First-principles data

A C atom (in C4H12NSi; bonded to 3 H and Si; one of 2 alike) of the adsorbed product of the step O-H* + SiMe2(NMe2)2 → O-SiMe2(NMe2)* + HNMe2 on monoclinic HfO$_{2}$($\bar{1}$11) hydroxylated to 2.3 bridged and 2.3 terminal OH groups/nm² (coverage 0.76 per nm²) was studied in PBEsol ΔSCF on r2SCAN+rVV10 geometries (remark: its lab check passed, but had no case like this; the product may have lower forms), where its C 1s core-electron binding energy (CEBE) from the adsorbate-free substrate's vacuum level on a scale anchored to one measured line equals 289.38 eV.
A C atom (bonded to 3 H and C; C-C 1.49 Å; the lower in binding energy of 2 such; one of 2 alike) of gaseous pentamethylcyclopentadiene (C5Me5H) (isolated molecule) was studied in HSE06 ΔSCF on r2SCAN+rVV10 geometries, where its C 1s core-electron binding energy (CEBE) relative to vacuum after calibration to a single measured line equals 290.36 eV and its ΔBE(C 1s) vs. gas-phase CH$_{4}$ (reference C bonded to 4 H) equals -0.48 eV.